{"compound": "Fe2Mo3O8", "space_group": "Cmc21", "method": "r2SCAN+U", "heat of formation [eV/atom]": -1.78}
{"compound": "chalcopyrite MgSnAs2", "system": "free carriers (electrons)", "method": "r2SCAN+SOC", "maximum PF/τ at room temperature [×10¹⁰ W/(m K² s)]": 2.1, "maximum PF/τ at 600 K [×10¹⁰ W/(m K² s)]": 14, "maximum PF/τ at 900 K [×10¹⁰ W/(m K² s)]": 38}